Calculated properties

crystal, case, theory, remark, Bader charge of C (ground state) [e]
"hydroxylated monoclinic HfO2(-111), with 2.3 terminal OH and 2.3 bridging OH per nm²", "C atom (bonded to 2 O and C) of intact adsorbed tBuCOOH, coverage 0.76 per nm²", r2SCAN on r2SCAN+rVV10 geometries, "at best metastable, as a reacted form is lower", 1.62